Simulation summary

Within HSE06 ΔSCF on r²SCAN geometries, Ca on Ga's site next to F on N's site in wurtzite GaN (P63mc) (charge -1, atom: F with 2 Ga at 1.88 to 2.11 Å and 1 Ca at 2.14 Å, part of the defect) (remark: such values missed their lab check, which had only other elements) is found to have a ΔEB(F 1s) relative to F_N (q = +2) of -2.47 eV.
A Hf(La)-F(O) pair in hexagonal La2O3 (P-3m1, no. 164) (charge +2, on the O site with 6 La at 2.73 Å, atom: F with 5 La at 2.64 to 2.76 Å, 6 O at 2.96 to 3.19 Å and 1 Hf at 3.24 Å, part of the defect) was studied in r²SCAN ΔSCF (remark: such values missed their lab check, which had only other elements), where its ΔEB(F 1s) relative to F_O (q = +1) equals -0.13 eV, its initial-state term of ΔEB(F 1s) (reference: F on the O site, defect charge +1) equals -0.13 eV and its final-state component of the F 1s CLS (vs. F_O with q = +1) equals 0.00 eV.